Calculated properties

| Crystal | Space group | Functional | Calculated lowest direct band-gap energy E$_{dir}$ [eV] |
|---|---|---|---|
| Sc2 Se1 Te2 | R$\bar{3}$m, #166 | optPBE-vdW | 1.029 |